DFT results

At the r²SCAN+SOC level, MoSiGe (P3212) shows an enthalpy of formation of -0.2 eV per atom.
At the rev-vdW-DF2 level, WHfSi2C4 (P3m1) shows a density of electronic states g(E) within roughly 0.2 eV on either side of the Fermi level of 0.335 states/eV per atom.
According to SCAN0, NaKGe2H6 (Pm) has a calculated band gap E_g of 3.8 eV.
At the PET-OMAD-S+D3(BJ) (machine-learned potential) level, Ca3BaS4 (Cmmm) shows an elastic Debye temperature θ_D of 375.0 K.
According to r2SCAN, CuIrRu (P4/nmm) has an enthalpy of formation of 0.0 eV per atom.
According to r²SCAN+D3(BJ), GaMg2PN4 (Pmn21) (+1.6% (001) biaxial strain) has a min. optical phonon freq. at Γ (imag. as negative) of 154.5 cm⁻¹, an average ε_∞ of 4.392 and a static refractive index n(0) averaged over directions of 2.096.
At the r²SCAN+D3(BJ) level, MoSSe (Cm) (+1.5% biaxial strain in the (100) plane) shows a strain energy E_s of 6.655 meV per atom and an average in-plane stress (tensile positive) of 3.630 GPa.
At the SevenNet-l3i5 (machine-learned potential) level, Al3CdRu2 (Cmmm) (remark: doubtful: the cell is unstable against strain in DFT) shows a bulk elastic modulus of 149 GPa.